{"compound": "PbI2", "system": "2D sheet", "method": "r²SCAN", "electron effective mass [m₀]": 0.29}
{"compound": "Sn2S3Se", "space_group": "Pm", "system": "+2% biaxial strain in the (100) plane", "method": "PBE+D3(BJ)", "remark": "doubtful", "electron effective mass [m₀]": 0.35}